{"compound": "orthorhombic Mn5Ga6", "space_group": "Immm", "method": "LDA+SOC", "density of states within about 0.4 eV of the Fermi level [states/eV per atom]": 0.830, "largest spin moment on one atom [μB]": 2.471, "largest orbital moment on one atom, in size [μB]": 0.046}
{"compound": "tetragonal Ni8CrIn7", "space_group": "I4/mmm", "system": "dopants on nearby sites", "method": "r²SCAN", "remark": "doubtful", "interaction energy of the pair (negative for attraction) [eV]": 0.198}
{"compound": "rhombohedral Zn2Cr3GaSe8", "space_group": "R-3m", "system": "neutral vacant selenium site (VSe) (next to 3 Cr and 1 Zn), supercell of 28 atoms", "method": "TM", "remark": "not the ground state; doubtful: the moment doesn't fit the electron count, so bands are partly filled on this k-mesh", "net spin moment of the cell [μB]": 19.34, "largest spin moment on one atom [μB]": 3.321}
{"compound": "tetragonal LaNiRhSn2", "space_group": "P4/nmm", "method": "r2SCAN-L", "calculated band gap [eV]": 0.0}
{"compound": "YBiO2I2", "space_group": "P4mm", "system": "sheet, 3 layers", "method": "HSE06+D3", "calculated smallest direct gap [eV]": 2.498}
{"compound": "Nb5WMn4", "space_group": "P4/mmm", "system": "(101) surface, 12.0 Å film", "method": "HSE", "remark": "doubtful: it includes the strain energy of another functional's geometry", "surface energy [J/m²]": 1.9}
{"compound": "monoclinic CsAsH2(010) slab", "space_group": "Cm", "system": "14.8 Å thick", "method": "HSE", "calculated band gap [eV]": 2.5}
{"compound": "orthorhombic Ba2Ta2O7", "space_group": "Cmcm", "system": "cesium at the barium position (CsBa) (12-fold site), on 1 of 8 sublattice sites", "method": "HSE", "remark": "doubtful: the moment doesn't fit the electron count, so bands are partly filled on this k-mesh", "calculated widest gap near the Fermi level [eV]": 4.165, "calculated gap between filled and empty levels [eV]": 0.000, "net spin moment of the cell [μB]": 0.500, "largest spin moment on one atom [μB]": 0.080}